With G0W0@ωB97X-D3(BJ)//ωB97X-D3(BJ), we obtain for gaseous SnCl2(NMe2)2 (name: dichlorobis(dimethylamido)tin) (remark: not checked against measurements) a binding energy of occupied level 20 (counted from the highest, with levels of like energy grouped) of 27.8 eV.
With G0W0@ωB97X-D3(BJ)//ωB97X-D3(BJ), we obtain for gaseous Te(NEt2)(OH) (name: (diethylamido)(hydroxo)tellurium) (remark: not checked against measurements) a binding energy of occupied level 20 (counted from the highest, with levels of like energy grouped) of 27.8 eV and a binding energy of occupied level 21 (counted from the highest, with levels of like energy grouped) of 30.3 eV.